| compound | symmetry | system | functional | lowest zone-center optical phonon frequency (negative if imaginary) [cm⁻¹] |
|---|---|---|---|---|
| orthorhombic CaYC4 | Cmmm | uniaxial [001] strain of +3%, laterally clamped | PET-MAD-S 1.6 (machine-learned potential) | 98.90 |